DFT results

Sc4GaAlO in Cmcm; r2SCAN; ε_2^inter(3 eV) 11; ε_2^inter(5 eV) 8.3
orthorhombic GaPt3Y4 in Pmm2, orthorhombic; r2SCAN; ε_2^inter(3 eV) 11; ε_2^inter(5 eV) 8.5
trigonal HfSTe in P3m1, trigonal; r²SCAN+rVV10; ε_2^inter(3 eV) 4.6; ε_2^inter(5 eV) 8.1
cubic TaWZn4 in F-43m, cubic; r2SCAN; ε_2^inter(0.5 eV) 49; ε_2^inter(0.75 eV) 26; ε_2^inter(1 eV) 21; ε_2^inter(1.25 eV) 32; ε_2^inter(1.5 eV) 26; ε_2^inter(2 eV) 19